DFT-r2SCAN gives ZrMoFe (Amm2) a net magnetic moment of 0.00 μB per atom.
r2SCAN+U gives RbSrCrO4 (P21/m) a hole mass (along b) of 4.0 m_e.
r2SCAN+rVV10 predicts that CuAu2InO6 (C2/c) has a hole density of states mass of 6.3 m_e, an effective density of valence states at 300 K of 3.9e+20 per cm³ and a distance to the next valence band of 0.00 eV.
r2SCAN+rVV10 predicts that CaLaAuTe3 (P21/m) has a mean electron effective mass of 0.38 electron masses.
DFT-r2SCAN predicts that Cs(BF₄)₂ (C2/m) has a mean Bader charge (Cs) of 0.97 e, a mean Bader charge (B) of 2.52 e and a mean Bader charge (F) of -0.75 e.
r2SCAN+U predicts that Pb₄VSb₃O₁₃ (Cm) has a nearest neighbours (Sb–O) of 1.94 Å, a nearest neighbours (V–O) of 2.01 Å and a nearest neighbours (Pb–O) of 2.27 Å.
DFT-r2SCAN gives Mg₃AuSn (Pmma) a formation energy of -0.30 eV per atom.
r2SCAN+U predicts that Ba₂Mn(OH)₆ (P2₁/c) has a mean Bader basin volume (Ba) of 23.3 Å³, a mean Bader basin volume (Mn) of 10.3 Å³, a mean Bader basin volume (O) of 15.7 Å³ and a mean Bader basin volume (H) of 2.3 Å³.